cristobalite-like GeSe2 (I-42d) was studied in Boltzmann equation in r2SCAN+rVV10, where its share of the lattice thermal conductivity that is tunnelling between modes at 300 K by the Boltzmann equation in r2SCAN equals 2.00 %, its ratio of the best direction's lattice thermal conductivity to the worst's at 300 K by the Boltzmann equation in r2SCAN equals 1.57, its lattice thermal conductivity in its worst direction at 300 K by the Boltzmann equation in r2SCAN equals 3.02 W/(m K), its mean width of the phonons, as a share of their frequency, at 300 K by the Boltzmann equation in r2SCAN equals 0.90 % and its mean lattice thermal conductivity at 300 K by the Boltzmann equation in r2SCAN equals 3.60 W/(m K).
Within Boltzmann equation in r2SCAN, In2TeS4 (I4/m) is found to have a share of the lattice thermal conductivity that is tunnelling between modes at 300 K by the Boltzmann equation in r2SCAN of 3.00 %, a ratio of the best direction's lattice thermal conductivity to the worst's at 300 K by the Boltzmann equation in r2SCAN of 1.20, a lattice thermal conductivity in its worst direction at 300 K by the Boltzmann equation in r2SCAN of 3.90 W/(m K), a mean width of the phonons, as a share of their frequency, at 300 K by the Boltzmann equation in r2SCAN of 3.11 %, a mean lattice thermal conductivity at 300 K by the Boltzmann equation in r2SCAN of 4.16 W/(m K) and a mean lattice thermal conductivity in r2SCAN at 300 K in grains of 20 nm of 1.54 W/(m K).
AgInS2 (Pna21) was studied in Boltzmann equation in r2SCAN, where its share of the lattice thermal conductivity that is tunnelling between modes at 300 K by the Boltzmann equation in r2SCAN equals 11.51 %, its ratio of the best direction's lattice thermal conductivity to the worst's at 300 K by the Boltzmann equation in r2SCAN equals 1.17, its lattice thermal conductivity in its worst direction at 300 K by the Boltzmann equation in r2SCAN equals 0.82 W/(m K), its mean width of the phonons, as a share of their frequency, at 300 K by the Boltzmann equation in r2SCAN equals 2.92 % and its mean lattice thermal conductivity in r2SCAN at 300 K equals 0.879 W/(m K).
Within Boltzmann equation in r2SCAN, CdAl4As4S (R3m) is found to have a share of the lattice thermal conductivity that is tunnelling between modes at 300 K by the Boltzmann equation in r2SCAN of 0.48 %, a ratio of the best direction's lattice thermal conductivity to the worst's at 300 K by the Boltzmann equation in r2SCAN of 2.99, a lattice thermal conductivity in its worst direction at 300 K by the Boltzmann equation in r2SCAN of 8.52 W/(m K), a mean width of the phonons, as a share of their frequency, at 300 K by the Boltzmann equation in r2SCAN of 0.54 % and a mean lattice thermal conductivity in r2SCAN at 300 K of 19.8 W/(m K).
olivine-type Mn2SiS4 (Pnma) was studied in Boltzmann equation in r2SCAN, where its share of the lattice thermal conductivity that is tunnelling between modes at 300 K by the Boltzmann equation in r2SCAN equals 11.72 % and its mean width of the phonons, as a share of their frequency, at 300 K by the Boltzmann equation in r2SCAN equals 2.82 %.
Within Boltzmann equation in r2SCAN, Mg2SeS (P-4m2) is found to have a share of the lattice thermal conductivity that is tunnelling between modes at 300 K by the Boltzmann equation in r2SCAN of 0.32 %, a ratio of the best direction's lattice thermal conductivity to the worst's at 300 K by the Boltzmann equation in r2SCAN of 1.29, a lattice thermal conductivity in its worst direction at 300 K by the Boltzmann equation in r2SCAN of 17.10 W/(m K), a mean width of the phonons, as a share of their frequency, at 300 K by the Boltzmann equation in r2SCAN of 0.71 % and a mean lattice thermal conductivity in r2SCAN at 300 K of 20.39 W/(m K).
CaSnO3 (R-3) was studied in Boltzmann equation in r2SCAN, where its share of the lattice thermal conductivity that is tunnelling between modes at 300 K by the Boltzmann equation in r2SCAN equals 2.30 %, its ratio of the lattice thermal conductivity in r2SCAN with dispersion forces at 300 K in the best direction to that in the worst equals 1.45, its lattice thermal conductivity in r2SCAN with dispersion forces at 300 K in the worst direction equals 9.53 W/(m K), its mean width of the phonons, as a share of their frequency, in r2SCAN with dispersion forces at 300 K equals 1.48 % and its mean lattice thermal conductivity in r2SCAN (with dispersion forces for layers and chains) at 300 K equals 12.4 W/(m K).
ZnGa10O16 (R3m) was studied in Boltzmann equation in r2SCAN, where its share of the lattice thermal conductivity that is tunnelling between modes at 300 K by the Boltzmann equation in r2SCAN equals 7.37 %, its ratio of the best direction's lattice thermal conductivity to the worst's at 300 K by the Boltzmann equation in r2SCAN equals 1.02, its lattice thermal conductivity in its worst direction at 300 K by the Boltzmann equation in r2SCAN equals 13.26 W/(m K), its mean width of the phonons, as a share of their frequency, at 300 K by the Boltzmann equation in r2SCAN equals 1.62 %, its mean lattice thermal conductivity at 300 K by the Boltzmann equation in r2SCAN equals 13.36 W/(m K) and its mean lattice thermal conductivity in r2SCAN at 300 K in grains of 20 nm equals 3.35 W/(m K).
Bi4Te (P-3m1) was studied in Boltzmann equation in r2SCAN+rVV10, where its share of the lattice thermal conductivity that is tunnelling between modes at 300 K by the Boltzmann equation in r2SCAN equals 8.98 % and its mean width of the phonons, as a share of their frequency, in r2SCAN with dispersion forces at 300 K equals 1.4 %.
ZnInAsSe (R3m) was studied in Boltzmann equation in r2SCAN+rVV10, where its share of the lattice thermal conductivity that is tunnelling between modes at 300 K by the Boltzmann equation in r2SCAN equals 1.00 %, its ratio of the best direction's lattice thermal conductivity to the worst's at 300 K by the Boltzmann equation in r2SCAN equals 1.08, its lattice thermal conductivity in its worst direction at 300 K by the Boltzmann equation in r2SCAN equals 9.84 W/(m K), its mean width of the phonons, as a share of their frequency, at 300 K by the Boltzmann equation in r2SCAN equals 1.60 % and its mean lattice thermal conductivity in r2SCAN with dispersion forces at 300 K equals 10.1 W/(m K).
La3ZnRhS7 (P63) was studied in Boltzmann equation in r2SCAN, where its share of the lattice thermal conductivity that is tunnelling between modes at 300 K by the Boltzmann equation in r2SCAN equals 9.85 %, its ratio of the lattice thermal conductivity in r2SCAN at 300 K in the best direction to that in the worst equals 2.87, its lattice thermal conductivity in r2SCAN at 300 K in the worst direction equals 1.20 W/(m K), its mean width of the phonons, as a share of their frequency, in r2SCAN at 300 K equals 1.7 % and its mean lattice thermal conductivity at 300 K by the Boltzmann equation in r2SCAN equals 1.95 W/(m K).
LaPdSiH (P4/nmm) was studied in Boltzmann equation in r2SCAN, where its share of the lattice thermal conductivity that is tunnelling between modes at 300 K by the Boltzmann equation in r2SCAN equals 0.79 % and its mean width of the phonons, as a share of their frequency, in r2SCAN at 300 K equals 1.3 %.
ZnBe2Te3 (Cc) was studied in Boltzmann equation in r2SCAN, where its share of the lattice thermal conductivity that is tunnelling between modes at 300 K by the Boltzmann equation in r2SCAN equals 0.59 %, its ratio of the best direction's lattice thermal conductivity to the worst's at 300 K by the Boltzmann equation in r2SCAN equals 1.16, its lattice thermal conductivity in its worst direction at 300 K by the Boltzmann equation in r2SCAN equals 16.04 W/(m K), its mean width of the phonons, as a share of their frequency, at 300 K by the Boltzmann equation in r2SCAN equals 0.53 % and its mean lattice thermal conductivity in r2SCAN at 300 K equals 17.4 W/(m K).
alpha-Sm2S3 was studied in Boltzmann equation in r2SCAN, where its share of the lattice thermal conductivity that is tunnelling between modes at 300 K by the Boltzmann equation in r2SCAN equals 7.70 %, its ratio of the best direction's lattice thermal conductivity to the worst's at 300 K by the Boltzmann equation in r2SCAN equals 2.17, its lattice thermal conductivity in its worst direction at 300 K by the Boltzmann equation in r2SCAN equals 1.86 W/(m K), its mean width of the phonons, as a share of their frequency, at 300 K by the Boltzmann equation in r2SCAN equals 2.03 % and its mean lattice thermal conductivity in r2SCAN at 300 K equals 2.74 W/(m K).
Within Boltzmann equation in r2SCAN, CuGaSnSe4 (I-4) is found to have a share of the lattice thermal conductivity that is tunnelling between modes at 300 K by the Boltzmann equation in r2SCAN of 1.05 %, a ratio of the best direction's lattice thermal conductivity to the worst's at 300 K by the Boltzmann equation in r2SCAN of 1.23, a lattice thermal conductivity in its worst direction at 300 K by the Boltzmann equation in r2SCAN of 4.96 W/(m K), a mean width of the phonons, as a share of their frequency, at 300 K by the Boltzmann equation in r2SCAN of 1.36 % and a mean lattice thermal conductivity at 300 K by the Boltzmann equation in r2SCAN of 5.34 W/(m K).
In2SnSe (I-42d) was studied in Boltzmann equation in r2SCAN+rVV10, where its share of the lattice thermal conductivity that is tunnelling between modes at 300 K by the Boltzmann equation in r2SCAN equals 3.00 % and its mean width of the phonons, as a share of their frequency, at 300 K by the Boltzmann equation in r2SCAN equals 2.10 %.
Mg3MnTe4 (P-4m2) was studied in Boltzmann equation in r2SCAN, where its share of the lattice thermal conductivity that is tunnelling between modes at 300 K by the Boltzmann equation in r2SCAN equals 0.63 % and its mean width of the phonons, as a share of their frequency, at 300 K by the Boltzmann equation in r2SCAN equals 0.90 %.
Y5CuTe4 (I4/m) was studied in Boltzmann equation in r2SCAN+rVV10, where its share of the lattice thermal conductivity that is tunnelling between modes at 300 K by the Boltzmann equation in r2SCAN equals 3.34 % and its mean width of the phonons, as a share of their frequency, in r2SCAN with dispersion forces at 300 K equals 1.1 %.
Within Boltzmann equation in r2SCAN+rVV10, Cd2TeS (R3m) is found to have a share of the lattice thermal conductivity that is tunnelling between modes at 300 K by the Boltzmann equation in r2SCAN of 2.00 %, a ratio of the best direction's lattice thermal conductivity to the worst's at 300 K by the Boltzmann equation in r2SCAN of 1.15, a lattice thermal conductivity in its worst direction at 300 K by the Boltzmann equation in r2SCAN of 3.22 W/(m K), a mean width of the phonons, as a share of their frequency, at 300 K by the Boltzmann equation in r2SCAN of 2.40 % and a mean lattice thermal conductivity at 300 K by the Boltzmann equation in r2SCAN of 3.55 W/(m K).
Gd3YV4O16 (C222) was studied in Boltzmann equation in r2SCAN, where its share of the lattice thermal conductivity that is tunnelling between modes at 300 K by the Boltzmann equation in r2SCAN equals 9.00 % and its mean width of the phonons, as a share of their frequency, at 300 K by the Boltzmann equation in r2SCAN equals 2.20 %.
Within Boltzmann equation in r2SCAN+rVV10, Ga4SnSb2Te (I-42m) is found to have a share of the lattice thermal conductivity that is tunnelling between modes at 300 K by the Boltzmann equation in r2SCAN of 1.00 %, a ratio of the best direction's lattice thermal conductivity to the worst's at 300 K by the Boltzmann equation in r2SCAN of 1.12, a lattice thermal conductivity in its worst direction at 300 K by the Boltzmann equation in r2SCAN of 13.34 W/(m K), a mean width of the phonons, as a share of their frequency, at 300 K by the Boltzmann equation in r2SCAN of 0.70 %, a mean lattice thermal conductivity at 300 K by the Boltzmann equation in r2SCAN of 14.38 W/(m K) and a mean lattice thermal conductivity in r2SCAN with dispersion forces at 300 K in grains of 20 nm of 2.81 W/(m K).
SrB2S4 (P21/c) was studied in Boltzmann equation in r2SCAN, where its share of the lattice thermal conductivity that is tunnelling between modes at 300 K by the Boltzmann equation in r2SCAN equals 13.00 %, its ratio of the best direction's lattice thermal conductivity to the worst's at 300 K by the Boltzmann equation in r2SCAN equals 2.07, its lattice thermal conductivity in its worst direction at 300 K by the Boltzmann equation in r2SCAN equals 1.42 W/(m K), its mean width of the phonons, as a share of their frequency, at 300 K by the Boltzmann equation in r2SCAN equals 1.70 % and its mean lattice thermal conductivity in r2SCAN at 300 K equals 2.14 W/(m K).
CdInSbTe (R3m) was studied in Boltzmann equation in r2SCAN+rVV10, where its share of the lattice thermal conductivity that is tunnelling between modes at 300 K by the Boltzmann equation in r2SCAN equals 1.05 %, its ratio of the best direction's lattice thermal conductivity to the worst's at 300 K by the Boltzmann equation in r2SCAN equals 1.06, its lattice thermal conductivity in its worst direction at 300 K by the Boltzmann equation in r2SCAN equals 5.23 W/(m K), its mean width of the phonons, as a share of their frequency, at 300 K by the Boltzmann equation in r2SCAN equals 1.88 %, its mean lattice thermal conductivity at 300 K by the Boltzmann equation in r2SCAN equals 5.44 W/(m K) and its mean lattice thermal conductivity in r2SCAN with dispersion forces at 300 K in grains of 20 nm equals 1.51 W/(m K).
Within Boltzmann equation in r2SCAN, scheelite-type BaMoO4 (I41/a) is found to have a share of the lattice thermal conductivity that is tunnelling between modes at 300 K by the Boltzmann equation in r2SCAN of 8.97 %, a ratio of the lattice thermal conductivity in r2SCAN at 300 K in the best direction to that in the worst of 1.24, a lattice thermal conductivity in r2SCAN at 300 K in the worst direction of 2.22 W/(m K), a mean width of the phonons, as a share of their frequency, in r2SCAN at 300 K of 2.4 % and a mean lattice thermal conductivity at 300 K by the Boltzmann equation in r2SCAN of 2.57 W/(m K).
SrNb2O6 (P21/c) was studied in Boltzmann equation in r2SCAN, where its share of the lattice thermal conductivity that is tunnelling between modes at 300 K by the Boltzmann equation in r2SCAN equals 14.49 %, its ratio of the best direction's lattice thermal conductivity to the worst's at 300 K by the Boltzmann equation in r2SCAN equals 1.43, its lattice thermal conductivity in its worst direction at 300 K by the Boltzmann equation in r2SCAN equals 3.56 W/(m K), its mean width of the phonons, as a share of their frequency, at 300 K by the Boltzmann equation in r2SCAN equals 2.22 % and its mean lattice thermal conductivity in r2SCAN at 300 K equals 4.08 W/(m K).
Within Boltzmann equation in r2SCAN+rVV10, orthorhombic MgSiN2 is found to have a share of the lattice thermal conductivity that is tunnelling between modes at 300 K by the Boltzmann equation in r2SCAN of 0.52 %, a ratio of the best direction's lattice thermal conductivity to the worst's at 300 K by the Boltzmann equation in r2SCAN of 1.15, a lattice thermal conductivity in its worst direction at 300 K by the Boltzmann equation in r2SCAN of 54.43 W/(m K), a mean width of the phonons, as a share of their frequency, at 300 K by the Boltzmann equation in r2SCAN of 0.40 % and a mean lattice thermal conductivity at 300 K by the Boltzmann equation in r2SCAN of 59.59 W/(m K). As measured, it has a thermal conductivity of 23 W/(m K) (ceramic, 300 K).
BaRuTeO6 (P312) was studied in Boltzmann equation in r2SCAN, where its share of the lattice thermal conductivity that is tunnelling between modes at 300 K by the Boltzmann equation in r2SCAN equals 3.92 % and its mean width of the phonons, as a share of their frequency, in r2SCAN at 300 K equals 1.6 %.
Within Boltzmann equation in r2SCAN, coesite (SiO2) (C2/c) is found to have a share of the lattice thermal conductivity that is tunnelling between modes at 300 K by the Boltzmann equation in r2SCAN of 6.70 %, a ratio of the best direction's lattice thermal conductivity to the worst's at 300 K by the Boltzmann equation in r2SCAN of 1.67, a lattice thermal conductivity in its worst direction at 300 K by the Boltzmann equation in r2SCAN of 6.96 W/(m K), a mean width of the phonons, as a share of their frequency, at 300 K by the Boltzmann equation in r2SCAN of 1.19 % and a mean lattice thermal conductivity in r2SCAN at 300 K of 9 W/(m K). In experiments on SiO2 (amorphous, vitreous silica), the thermal conductivity is 1.4 W/(m K) (298 K).
Within Boltzmann equation in r2SCAN, YTa3O9 (P21/m) is found to have a share of the lattice thermal conductivity that is tunnelling between modes at 300 K by the Boltzmann equation in r2SCAN of 10.06 %, a ratio of the best direction's lattice thermal conductivity to the worst's at 300 K by the Boltzmann equation in r2SCAN of 1.86, a lattice thermal conductivity in its worst direction at 300 K by the Boltzmann equation in r2SCAN of 4.40 W/(m K), a mean width of the phonons, as a share of their frequency, in r2SCAN at 300 K of 2.2 % and a mean lattice thermal conductivity at 300 K by the Boltzmann equation in r2SCAN of 5.87 W/(m K).
La6MoO12 (R-3) was studied in Boltzmann equation in r2SCAN, where its share of the lattice thermal conductivity that is tunnelling between modes at 300 K by the Boltzmann equation in r2SCAN equals 14.76 %, its ratio of the best direction's lattice thermal conductivity to the worst's at 300 K by the Boltzmann equation in r2SCAN equals 1.29, its lattice thermal conductivity in its worst direction at 300 K by the Boltzmann equation in r2SCAN equals 2.71 W/(m K), its mean width of the phonons, as a share of their frequency, in r2SCAN at 300 K equals 3.3 % and its mean lattice thermal conductivity in r2SCAN at 300 K equals 2.97 W/(m K).
ZnHfN2 (P3m1) was studied in Boltzmann equation in r2SCAN, where its share of the lattice thermal conductivity that is tunnelling between modes at 300 K by the Boltzmann equation in r2SCAN equals 2.47 %, its ratio of the best direction's lattice thermal conductivity to the worst's at 300 K by the Boltzmann equation in r2SCAN equals 1.35, its lattice thermal conductivity in its worst direction at 300 K by the Boltzmann equation in r2SCAN equals 7.05 W/(m K), its mean width of the phonons, as a share of their frequency, at 300 K by the Boltzmann equation in r2SCAN equals 3.32 %, its mean lattice thermal conductivity at 300 K by the Boltzmann equation in r2SCAN equals 8.67 W/(m K) and its mean lattice thermal conductivity in r2SCAN at 300 K in grains of 20 nm equals 3.67 W/(m K).
orthorhombic PdS2 was studied in Boltzmann equation in r2SCAN+rVV10, where its share of the lattice thermal conductivity that is tunnelling between modes at 300 K by the Boltzmann equation in r2SCAN equals 0.26 %, its ratio of the best direction's lattice thermal conductivity to the worst's at 300 K by the Boltzmann equation in r2SCAN equals 11.62, its lattice thermal conductivity in r2SCAN with dispersion forces at 300 K in the worst direction equals 2.957 W/(m K), its mean width of the phonons, as a share of their frequency, in r2SCAN with dispersion forces at 300 K equals 0.6 % and its mean lattice thermal conductivity at 300 K by the Boltzmann equation in r2SCAN equals 22.51 W/(m K).